Simulation summary

With DFT (r2SCAN), we obtain for Ba$_3$Hf$_2$TiO$_9$ in P-3m1 an in-plane (ab) electron effective mass of 0.91 m_e and a c-axis electron effective mass of 0.97 m_e.
Calculations on K$_3$Ta$_3$O$_6$(BO$_3$)$_2$ in P-62m with DFT (r2SCAN) yield a conduction-band effective mass of 0.63 m_e.
With DFT (r2SCAN), we obtain for Ca$_3$Pd$_2$Zn$_9$ in Immm a theoretical bandgap of 0.00 eV.
Calculations on Nb4MoSn2Si in I4/mcm with DFT (r2SCAN) yield a minimum Mo–Mo interatomic distance of 2.55 Å, a minimum Si–Si interatomic distance of 2.55 Å, a minimum niobium–silicon bond distance d$_{min}$ of 2.68 Å and a minimum molybdenum–tin bond distance d$_{min}$ of 2.77 Å.
Calculations on Cu(IO3)2 in P21 with DFT (r2SCAN) yield a G-modulus of 20.6 GPa, a Young modulus of 52.0 GPa, a Poisson's ratio σ of 0.26, a volumetric mass density of 5.19 g/cm^3, a modulus of hydrostatic compression of 29.6 GPa and a universal anisotropy factor A$_U$ of 2.4. Measurements on it find a density of 5.275 g/cm³ (α, monoclinic).
With r²SCAN+U, we obtain for LuCrO$_2$ in P2/c a V/N of 15.1 Å3/atom.
Calculations on Co(H2PO2)Cl·H2O in Pbca with r²SCAN+U+rVV10 shifted to the HSE06 gap yield a n(0) of 1.68, an electronic part of the relative permittivity (ε$_{el}$) of 2.84, a n(589 nm) of 1.70, a birefringence Δn at long wavelengths of 0.053, a birefringence at 589 nm of 0.056 and an Abbe's number of 49.
With DFT (r2SCAN), we obtain for Y$_2$Ni$_6$SiB in R-3m a principal component of the electric field gradient at the yttrium site of 1.00 ×10²¹ V/m², an EFG asymmetry (Y) of 0.00, a principal component of the electric field gradient at the nickel site of -2.04 ×10²¹ V/m², an EFG asymmetry (Ni) of 0.87, a Ni NQCC (absolute value) of 7.99 MHz and a max. NQR freq. (Ni) of 4.47 MHz.
With DFT (r2SCAN), we obtain for LiTi$_2$CoIr$_2$Al$_2$ in P-4m2 an EFG asymmetry (Co) of 0.00, a Co NQCC (absolute value) of 0.663 MHz, a max. NQR freq. (Co) of 0.142 MHz, a principal component of the electric field gradient at the aluminum site of 0.19 ×10²¹ V/m², an EFG asymmetry (Al) of 0.73 and an Al NQCC (absolute value) of 0.676 MHz.
With DFT (r2SCAN), we obtain for Hf$_2$ZnAl$_3$ in R-3m a principal component of the electric field gradient at the hafnium site of -3.29 ×10²¹ V/m², an EFG asymmetry (Hf) of 0.00, a Hf NQCC (absolute value) of 268 MHz, a max. NQR freq. (Hf) of 57.5 MHz, a principal component of the electric field gradient at the zinc site of 1.80 ×10²¹ V/m² and an EFG asymmetry (Zn) of 0.00.
Calculations on the 121Sb Mössbauer spectrum of Ga$_2$Al$_2$Sb$_2$O$_9$ in Pbam with DFT (r2SCAN) yield a δ(Sb) relative to InSb of -4.51 mm/s, a signed quadrupole coupling constant (QCC) of Sb of 16.32 mm/s, a principal component of the electric field gradient at the antimony site of -37.2 ×10²¹ V/m² and an EFG asymmetry (Sb) of 0.05.
With r²SCAN+rVV10, we obtain for PdTeI in P42/mmc a theoretical bandgap of 0.00 eV.
With DFT (r2SCAN), we obtain for strontianite (SrCO$_3$) an electron effective mass m$_e$* along the a direction of 1.0 m_e, a c-axis electron effective mass of 1.0 m_e and an effective electron mass in the b direction of 1.1 m_e.
Calculations on ZrTa$_4$S$_8$ in P6$_3$/mmc with DFT (r2SCAN) yield a V/N of 19.1 Å3/atom.
With r²SCAN+rVV10, we obtain for Ba$_2$N$_2$At in C2/c a net magnetic moment μ of 0.00 μB/atom.
Calculations on AgBiGe2O6 in C2/c with DFT (r2SCAN) yield an average Bader charge of Ag of 0.68 e, an average Bader charge of Bi of 2.06 e, an average Bader charge of Ge of 2.47 e and an average Bader charge of O of -1.28 e.
Calculations on Hf2Ti4In3 in C2/m with DFT (r2SCAN) yield an average Bader volume of Hf of 19.5 Å3, an average Bader volume of Ti of 15.4 Å3 and an average Bader volume of In of 25.9 Å3.
With DFT (r2SCAN), we obtain for LaTiSbO6 in Pna21 an average Bader charge of La of 2.24 e, an average Bader charge of Ti of 2.36 e, an average Bader charge of Sb of 3.09 e and an average Bader charge of O of -1.28 e.
With r²SCAN+U, we obtain for CoMoO6Sr2 in Fm-3m a principal component of the electric field gradient at the strontium site of 0.152 ×10²¹ V/m², an EFG asymmetry (Sr) of 0.00, a Sr NQCC (absolute value) of 1.12 MHz, a max. NQR freq. (Sr) of 0.187 MHz, a principal component of the electric field gradient at the cobalt site of 10.7 ×10²¹ V/m² and an EFG asymmetry (Co) of 0.01.
Calculations on Ta$_2$NbWCo$_2$ in Fmm2 with DFT (r2SCAN) yield a V/N of 15.0 Å3/atom.
With DFT (r2SCAN), we obtain for La4Pd2Sn5 in C2/m a minimum palladium–tin bond distance d$_{min}$ of 2.73 Å and a minimum lanthanum–tin bond distance d$_{min}$ of 3.25 Å.
Calculations on Cs$_2$Sr$_2$BiP in P4mm with r²SCAN+rVV10 yield a V/N of 43.4 Å3/atom.
With DFT (r2SCAN), we obtain for Y$_2$CoZn in Amm2 a Zn NQCC (absolute value) of 17.3 MHz and a max. NQR freq. (Zn) of 4.75 MHz.
Calculations on KC$_4$N$_3$ in P-1 with DFT (r2SCAN) yield a m$_e$* (DOS) of 13 m_e, an effective density of states for electrons at T = 300 K of 1.2e+21 cm^-3, an energy of the next conduction band above the lowest one of 0.00 eV, a hole effective mass m$_p$* of 16 m_e, a hole DOS mass m$_{dh}$ of 14 m_e and a valence band effective density of states N$_v$ at 300 K of 1.4e+21 cm^-3.